{"compound": "Ta2NbP3", "system": "(10-10) film, about 10 Å thick ({11-20} on the underlying hexagonal axes)", "method": "optB88-vdW", "electron work function [eV]": 4.4}
{"compound": "indium telluride (In2Te)", "system": "(110)-oriented film, ~12 Å thick, outermost In replaced by Tl", "method": "HSE06", "remark": "doubtful: this k-mesh is coarse for a metal", "electron work function [eV]": 4.3}